First-principles data

## InGaAs2 (space group Cmmm, #65)
DFT (LDA) results
remark: doubtful: it includes the strain energy of another functional's geometry
enthalpy of mixing ΔH_mix from the P42/mnm end members InAs and GaAs: 12.27 meV atom⁻¹